bare Pnma-NiSi(010) (shortest cell edge along b), surface Ni atom (bonded to 5 Si, and to Al of the adsorbate; 0.1 Å below the adsorbate-free surface's top heavy atom) beside reacted AlMe3 (split into C2H6Al (on Ni and Si) and CH3 (on Si)), adsorbed at a surface density of 0.89 × 10¹⁴ per cm² by r²SCAN+rVV10 (remark: the thin slab distorts; the surface is metastable, as it has a lower form; other products may be lower) -> smallest bond length d(Ni–Si) 2.26 angstrom, maximum bond distance r_max(Ni–Si) 2.52 angstrom, length of the Ni-Al bond to the adsorbed species 2.55 angstrom